{"compound": "C", "space_group": "Fd-3m", "system": "Li on C's site, charge -1, spin 1, about Cs symmetry, nucleus: C with 4 C at 1.49 to 1.55 Å, 1.49 Å from the atom with the most spin, mean of 2 alike", "method": "hybrid DFT (HSE06)", "¹³C isotropic hyperfine parameter a_iso [MHz]": -7.86, "¹³C anisotropic hyperfine parameter b (A∥ = a + 2b) [MHz]": 0.91, "integrated spin magnetization in the atom's Voronoi volume [electrons]": -0.001, "s-orbital spin population in the atom's PAW sphere [electrons]": -0.002, "p-orbital spin population in the atom's PAW sphere [electrons]": -0.007}
{"compound": "4H-SiC", "system": "Ru at an interstitial site (Ru_i), 4H polytype, charge +1, spin 1/2, about Cs symmetry, nucleus: C with 4 Si at 1.84 to 2.02 Å and 1 Ru at 2.21 Å, 2.21 Å from the atom with the most spin", "method": "PBEsol on HSE06 geometries", "¹³C isotropic hyperfine parameter a_iso [MHz]": 8.27, "¹³C anisotropic hyperfine parameter b (A∥ = a + 2b) [MHz]": 3.09, "integrated spin magnetization in the atom's Voronoi volume [electrons]": 0.033}